Calculated properties

[DFT-r2SCAN] platinum digermanide (PtGe₂) (Pnnm), Pt 4f core-level photoemission, reference: platinum, in space group 225: binding energy from the Fermi level = 72.19 eV, binding energy shift = 1.12 eV, initial state part of the shift = 0.49 eV, screening part of the shift = 0.63 eV
[DFT-r2SCAN] Ni3Sn-type Ti₃In: percent change of axes for 1 percent of volume (a) = 0.35, percent change of axes for 1 percent of volume (c) = 0.30